Calculated properties

At the r2SCAN+rVV10 level, Li₂ZnSiS₄ [Pmn2₁] shows a computed E_gap of 3.41 eV. When Li2ZnSiS4 (orthorhombic) is measured, the band gap is 3.9 eV. At the HSE06 level, ZrTe₃I₂O₁₈ [P3̄] shows a computed E_gap of 2.66 eV. According to r2SCAN, Mn2BC [Cmcm] has a computed E_gap of 0.00 eV. At the r2SCAN level, PtCuBe₂ [Fm3̄m] shows a computed E_gap of 0.00 eV. According to HSE06, Bi2ScO4Cl [P4/mmm] has a computed E_gap of 2.63 eV. According to HSE06, LiTl₂RhCl₆ [P3̄m1] has a computed E_gap of 3.04 eV. At the r2SCAN+U level, α-MnO₂ shows a computed E_gap of 1.87 eV. Experimentally, it has a band gap of 1.3 eV (α). At the HSE06 level, NaSr4N2I3 [R3m] shows a computed E_gap of 2.70 eV. At the r2SCAN+U+rVV10 level, MnTcO3 [R-3] shows a computed E_gap of 1.49 eV. At the HSE06 level, LuCd₂NbO₆ [P2₁/c] shows a computed E_gap of 4.13 eV. According to HSE06, BaHfBr₆ [P6₃/m] has a computed E_gap of 4.27 eV. At the HSE06 level, BaSrTe₄ [I422] shows a computed E_gap of 1.02 eV. According to HSE06, AsI₂F₃ [I4̄] has a computed E_gap of 2.18 eV. At the PBE level, BiPO₄ [P3₁21] shows a computed E_gap of 3.53 eV. Experimentally, BiPO4 (phase not stated) has a band gap of 4.2 eV (approximate value). According to HSE06, Y₃BiS₆ [C2/m] has a computed E_gap of 2.51 eV. According to r2SCAN+rVV10, CrO₃ [P1̄] has a computed E_gap of 0.49 eV. When CrO3 (phase not stated) is measured, the optical gap is 2.0 eV (crystalline phase). At the HSE06 level, Cu2ZnSiS4 [Pmn21] shows a computed E_gap of 2.72 eV. As measured, it has a band gap of 2.97 eV (wurtz-stannite, 300 K, indirect). At the PBE level, K₂CrCl₄ [Cmce] shows a computed E_gap of 0.33 eV. According to r2SCAN+U, Na₂CuNiF₆ [P2₁/c] has a computed E_gap of 1.31 eV. According to r2SCAN+rVV10, ThP₂S₆ [P4₂/m] has a computed E_gap of 2.94 eV. At the r2SCAN level, Y12Co7 [Im-3] shows a computed E_gap of 0.00 eV. According to r2SCAN+D4, (C₃N₃Cl₃)(Cl₂)₂ [Cm] has a computed E_gap of 3.31 eV. According to r2SCAN, V2CoB5 [Cmcm] has a computed E_gap of 0.00 eV. According to HSE06, CaCuO2 [P4/mmm] has a computed E_gap of 2.38 eV. In the lab, CaCuO2 (P4/mmm) shows a band gap of 1.5 eV.